[TASK] ordered MoSSe0.5Te0.5 in C2/m, 2D slab, 2-layer stack: direction-averaged hole mass mh (harmonic mean) = 2.376 mₑ
[vdW-DF3-opt1] BaTaNO2 in Imma: direction-averaged hole mass mh (harmonic mean) = 0.268 mₑ
[r2SCAN meta-GGA] In8Al4P6Sb3As3 in Cm: direction-averaged hole mass mh (harmonic mean) = 0.154 mₑ, mixing enthalpy with respect to P3m1 In4Al2P3As3 and P3m1 In4Al2P3Sb3 = 4.128 meV atom⁻¹
[DFT (PBEsol)] Cd5ZnS4Se2 in Pmm2: direction-averaged hole mass mh (harmonic mean) = 0.236 mₑ
[DFT (PBEsol)] BeCdSnSiP4 in I-4: direction-averaged hole mass mh (harmonic mean) = 0.236 mₑ, arithmetic mean of the Voigt and Reuss shear moduli = 42.76 GPa, Young's modulus (Voigt–Reuss–Hill average) = 108.7 GPa, C11 = 116.1 GPa, C12 = 57.86 GPa, C13 = 59.63 GPa
[r2SCAN+D3(BJ)] ordered InSe0.75S0.25 in P1: direction-averaged hole mass mh (harmonic mean) = 0.341 mₑ, mixing enthalpy with respect to C2/m InSe and C2/m InS = 3.302 meV atom⁻¹
[rVV10] ZrSHBr in R3m: direction-averaged hole mass mh (harmonic mean) = 1.139 mₑ, arithmetic mean of the Voigt and Reuss shear moduli = 25.20 GPa, Young's modulus (Voigt–Reuss–Hill average) = 63.94 GPa, C11 = 155.9 GPa, C12 = 45.16 GPa
[PBEsol+D3] Na3Cu3P2S8 in P1 (remark: doubtful): direction-averaged hole mass mh (harmonic mean) = 1.073 mₑ
[r2SCAN meta-GGA] Ba2As3P3 in Cm: direction-averaged hole mass mh (harmonic mean) = 0.642 mₑ, arithmetic mean of the Voigt and Reuss shear moduli = 23.42 GPa, Young's modulus (Voigt–Reuss–Hill average) = 59.24 GPa, mixing enthalpy with respect to C2/m BaP3 and C2/m BaAs3 = 37.30 meV atom⁻¹, isotropic Poisson ratio (VRH) = 0.265, vL (polycrystal) = 3.989 km s⁻¹
[SCAN+rVV10] Ca2HgI4 in R-3m, 2D slab, 1-layer-thick film (remark: doubtful): direction-averaged hole mass mh (harmonic mean) = 5.469 mₑ
[DFT-LDA] ZnSnSCl2 in Cmcm: direction-averaged hole mass mh (harmonic mean) = 1.436 mₑ
[r2SCAN meta-GGA] LaY5N6 in C2/m: direction-averaged hole mass mh (harmonic mean) = 0.423 mₑ, arithmetic mean of the Voigt and Reuss shear moduli = 112.8 GPa, Young's modulus (Voigt–Reuss–Hill average) = 274.3 GPa, isotropic Poisson ratio (VRH) = 0.215, vL (polycrystal) = 7.185 km s⁻¹, vt (polycrystal) = 4.328 km s⁻¹
[rVV10] Ga2Te5 in Cmc21 (remark: doubtful): direction-averaged hole mass mh (harmonic mean) = 0.484 mₑ
[HSE06 hybrid DFT] Cs2SnBrCl3I2 in Fmm2 (remark: doubtful): direction-averaged hole mass mh (harmonic mean) = 1.098 mₑ
[rVV10] Hf2ZrS4Se2 in C2, 2D slab, 1-layer-thick film: direction-averaged hole mass mh (harmonic mean) = 0.253 mₑ
[rev-vdW-DF2] CdCl2 in R-3m (remark: doubtful): direction-averaged hole mass mh (harmonic mean) = 1.282 mₑ
[DFT (PBEsol)] ordered KSbS0.5Te0.5Se in P1 (remark: doubtful): direction-averaged hole mass mh (harmonic mean) = 0.426 mₑ
[r2SCAN meta-GGA] LiTlHgTe2 in C2/m (remark: doubtful): direction-averaged hole mass mh (harmonic mean) = 0.893 mₑ
[DFT (PBEsol)] GdYNb2O8 in I-4m2: direction-averaged hole mass mh (harmonic mean) = 1.595 mₑ, maximum local spin moment = 6.786 μB, mixing enthalpy with respect to I41/amd GdNbO4 and I41/amd YNbO4 = 0.804 meV atom⁻¹
[DFT (PBEsol)] MgZn4SeTe4 in Cm: direction-averaged hole mass mh (harmonic mean) = 0.221 mₑ
[r2SCAN meta-GGA] ordered Hf0.25Zr0.25Ti0.5O2 in I-4: direction-averaged hole mass mh (harmonic mean) = 1.713 mₑ
[r2SCAN+D4] MgCd3SeTe3 in P3m1: direction-averaged hole mass mh (harmonic mean) = 0.317 mₑ
[DFT-LDA] Mg2Zn8Se2Te5S3 in Pm: direction-averaged hole mass mh (harmonic mean) = 0.266 mₑ
[r2SCAN+rVV10] Cd3SnAt8 in Pm: direction-averaged hole mass mh (harmonic mean) = 0.950 mₑ, arithmetic mean of the Voigt and Reuss shear moduli = 8.25 GPa, Young's modulus (Voigt–Reuss–Hill average) = 21.42 GPa, mixing enthalpy with respect to R-3m CdAt2 and R-3m SnAt2 = 6.236 meV atom⁻¹, isotropic Poisson ratio (VRH) = 0.298
[GAM] Hf3Pt2Se10 in C2/m, 2D slab, 2-layer stack: direction-averaged hole mass mh (harmonic mean) = 0.387 mₑ
[DFT-LDA] ScInS3 in P21/m: direction-averaged hole mass mh (harmonic mean) = 0.651 mₑ
[BLYP+D3(BJ)] CsMgBi in P4/nmm: direction-averaged hole mass mh (harmonic mean) = 0.429 mₑ
[r2SCAN meta-GGA] InSnI3 in C2/m: direction-averaged hole mass mh (harmonic mean) = 0.501 mₑ
[DFT (PBEsol)] YIn5O9 in Cm: direction-averaged hole mass mh (harmonic mean) = 1.276 mₑ
[r2SCAN meta-GGA] GaAlNP in Pmc21: direction-averaged hole mass mh (harmonic mean) = 0.475 mₑ
[r2SCAN meta-GGA] InAl4N4As in I-4: direction-averaged hole mass mh (harmonic mean) = 1.896 mₑ
[r2SCAN+rVV10] Sr3As2 in Immm (remark: doubtful: the gap is so narrow that the bands may be inverted): direction-averaged hole mass mh (harmonic mean) = 0.737 mₑ